{"compound": "TcAg2Zn", "space_group": "P-3m1", "method": "DFT-r2SCAN", "calculated band gap [eV]": 0.0}
{"compound": "triclinic Ta2NO7", "space_group": "P-1, triclinic", "method": "r2SCAN+rVV10", "formation energy [eV per atom]": -2.2}
{"compound": "ScAgC", "space_group": "Ama2", "method": "DFT-r2SCAN", "calculated band gap [eV]": 0.0}
{"compound": "NiGaSbS4", "space_group": "Pm", "method": "r2SCAN+rVV10", "calculated least direct gap [eV]": 1.18}
{"compound": "monoclinic Ga2PdO3", "space_group": "P21, monoclinic", "method": "DFT-r2SCAN", "formation energy [eV per atom]": -1.7}
{"compound": "monoclinic OsAlCa2O6", "space_group": "P21/c, monoclinic", "method": "DFT-r2SCAN", "shear modulus [GPa]": 102, "Young's modulus [GPa]": 261}
{"compound": "monoclinic FeSi(31-1) slab", "space_group": "C2/m, monoclinic", "method": "DFT-r2SCAN", "work function [eV]": 4.5}
{"compound": "LiGdHfO4", "space_group": "Pbcm", "method": "DFT-r2SCAN", "volume [Å³ per atom]": 13}
{"compound": "monoclinic MoScAgO5", "space_group": "P21/c, monoclinic", "method": "DFT-r2SCAN", "magnetic moment [μB per atom]": 0.0}
{"compound": "orthorhombic Cu3TiP2", "space_group": "Pmn21, orthorhombic", "method": "r2SCAN+rVV10", "volume [Å³ per atom]": 13}
{"compound": "Co2Ni", "space_group": "P-3m1", "system": "transition: Curie", "method": "r2SCAN linear response, Monte Carlo", "Curie temperature by linear response [K]": 1821}
{"compound": "MoBr2", "space_group": "P21/c", "method": "r2SCAN+U+rVV10", "bulk modulus [GPa]": 30}
{"compound": "monoclinic MnCoPb2Cs4F12", "space_group": "C2, monoclinic", "method": "DFT-r2SCAN", "largest atomic moment [μB]": 4.18, "magnetisation [T]": 0.00, "lead of parallel spins over the best other order [meV per magnetic atom]": -18}
{"compound": "BiCr2O5", "space_group": "P212121", "method": "DFT-r2SCAN", "bulk modulus [GPa]": 96}
{"compound": "stannite-type SnMgCu2S4", "method": "r2SCAN+rVV10", "volume [Å³ per atom]": 20}
{"compound": "rhombohedral ReK2Cl2F4", "space_group": "R-3, rhombohedral", "method": "DFT-r2SCAN", "remark": "the magnetic order is undecided", "largest atomic moment [μB]": 1.82, "magnetisation [T]": 0.07, "lead of parallel spins over the best other order [meV per magnetic atom]": -3}